Calculated properties

Task: estimate the DFT-r2SCAN result for Sr6P3N (space group Ia-3).
Answer: computed band-gap energy 1.2 eV

Q: What does DFT-HSE06 give for PbGa2O4 (space group Ama2)?
A: The computed band-gap energy is 4.8 eV.

Q: What does DFT-HSE06 give for TlBi₂F₇ (space group Cmmm)?
A: The computed band-gap energy is 5.0 eV.

Q: What does evGW0 give for Sr₃As₄ (space group Fdd2)?
A: The computed band-gap energy is 1.4 eV.

Q: What does DFT-HSE06 give for Ca3Mo2O7 (space group Cmc21)?
A: The computed band-gap energy is 1.6 eV.

Task: estimate the DFT-HSE06 result for Ba₅Bi₂Te₂S₆ (space group P3̄m1).
Answer: computed band-gap energy 1.1 eV

Q: What does G0W0 with spin-orbit coupling give for Y₂ScN₃ (space group P3̄m1)?
A: The computed band-gap energy is 1.1 eV.

Task: estimate the DFT-HSE06 result for ZrVO₄ (space group P2/c).
Answer: computed band-gap energy 2.9 eV